DFT results

| compound | symmetry | case | functional | remark | result |
|---|---|---|---|---|---|
| HfSn₄S₉Se | - | free-standing 2D crystal | HSE06 | - | unit-cell parameter a 3.670 Å; lattice constant b 31.87 Å; thickness excluding van der Waals radii 3.064 Å |
| Ti7AlO12 | P1 | - | SevenNet-0 (machine-learned potential) | - | transverse acoustic velocity vT in polycrystalline form 3.528 km s⁻¹; θD from elastic constants 546.5 K |
| Ti₂Ta | P6/mmm, #191 | (101̄1) slab, film thickness 11.3 Å | HSE06 | - | computed band-gap energy 0.00 eV |
| PdCu₂In | P4/mmm, #123 | - | r²SCAN | - | unit-cell parameter a 3.900 Å; lattice parameter c 3.825 Å |
| Co₂Pt₂NiAl | P4mm, #99 | - | LDA | doubtful: it includes the strain energy of another functional's geometry | enthalpy of formation -0.23 eV per atom |
| HfPdCuSi2 | I-4m2 | (100) surface, 3.8 Å film | r²SCAN | - | E_vac − EF 4.25 eV |
| La₃ScNi₈ | Cm, #8 | neutral V_La center (next to 4 La and 12 Ni), 36-atom simulation cell, with respect to the elemental phases | MACE-MPA-0 (machine-learned potential) | - | energy of formation -0.15 eV |
| Fe₂CoNi₃ | Cmmm, #65 | (010) slab, film thickness 5.2 Å | r²SCAN | - | ⟨dNN⟩ 2.435 Å; distance between the top and bottom atomic planes of the slab 3.432 Å; shortest interatomic distance d_min 2.422 Å |
| Mn₂CoAl | F4̄3m, #216 | Ga_Mn center (next to 4 Co and 4 Mn), sublattice concentration 1/16 | PBEsol+DMFT | - | largest paramagnetic-state d-shell local moment at long times 3.245 Bohr magnetons; maximum equal-time d-shell moment 3.474 Bohr magnetons |
| Ga2NP | P1 | Se substituting for P (site 2 of 2), 1 in 8 | LDA | - | computed largest gap near EF 0.318 eV; computed HOMO-LUMO gap 0.000 eV |
| MgZnGa | C2/m, #12 | (001) slab, film thickness 14.8 Å | r²SCAN | - | N(E) within ~0.2 eV of EF 0.273 states/eV per atom |
| Mg₃Y₃PdCuGa | P6̄, #174 | - | r2SCAN-L | - | N(E) within ~0.4 eV of EF 0.718 states/eV per atom |
| ZrNb2MoS8 | P3m1 | Ta substituting for Nb (site 1 of 2), 1 in 6 | HSEsol | - | largest local spin magnetic moment μ_spin 0.620 Bohr magnetons |
| Pd₃AgZn | C2/m, #12 | - | PBEsol | - | θD from elastic constants 283.6 K |
| Ca₆AuAg | I4/mmm, #139 | (100) slab, film thickness 7.8 Å | HSE06 | - | E_vac − EF 2.83 eV |
| Cu3AlTe4 | I-42m | neutral Al vacancy, 32-atom cell | r²SCAN | - | mean radial displacement of the defect's first coordination shell (positive outward) -0.028 Å; maximum displacement of a host atom from its unrelaxed position 0.058 Å |
| MgZn₂S₂Se | P3m1, #156 | Cl_S center (site 4 of 4), sublattice concentration 1/16 | r2SCAN+rVV10 | doubtful | total spin moment per cell 0.243 Bohr magnetons; largest local spin magnetic moment μ_spin 0.010 Bohr magnetons |
| La4PSb2As | Cmmm | - | PBEsol | - | N(E) within ~0.4 eV of EF 0.198 states/eV per atom; formation energy referenced to the Cmmm phases of La₄PAs₃ and La₄PSb₃ 44.82 meV atom⁻¹ |
| Sc₂V₂O₇ | C2/m, #12 | Mn_Sc center, sublattice concentration 1/6 | r²SCAN | - | total spin moment per cell 10 Bohr magnetons; largest local spin magnetic moment μ_spin 4.132 Bohr magnetons |
| HfZr₆In | P4/mmm, #123 | neutral V_Zr center (next to 4 In and 8 Zr), cell size N_atoms = 32 | HSE06 | - | N(E) within ~0.4 eV of EF 0.914 states/eV per atom |
| Pd₅Cu₄ | I4/mmm, #139 | (101) slab, film thickness 10.1 Å | SOGGA | - | E_vac − EF 4.89 eV |
| Ga3Al3P5Sb | P3m1 | neutral Al-on-Ga antisite (site 2 of 3), 36-atom cell, from the pure elements | PBEsol | - | energy of formation -0.03 eV |
| BeZn₄S₅ | R3m, #160 | - | GAM | - | directionally averaged hole effective mass (harmonic mean) 0.512 mₑ |
| cesium hexafluoroaurate | R3̄m, #166 | (112̄0) slab, film thickness 4.0 Å | r²SCAN | - | E_vac − E_VBM 9.01 eV |